DFT results

Compound & Case & Functional & Remark & Reaction energy with the products still adsorbed, referenced to the separated reactants [eV] \\
\hline
a-HfO2 slab with 6.7 surface OH per nm² & reaction [C2H5O]* + Hf(NEtMe)4 → NEtMe* + [C2H5O]Hf(NEtMe)3 (Hf(NEtMe)4 = tetrakis(ethylmethylamido)hafnium) at a full inhibitor layer of ethanol (bound by EtOH + OH* → C2H5O* + H2O; 5.9 per nm²), less one molecule per cell,, in-plane cell area 1.19 nm² & r2SCAN+rVV10 & not checked against measurements; one patch of a glass that a learned potential made & -0.44 \\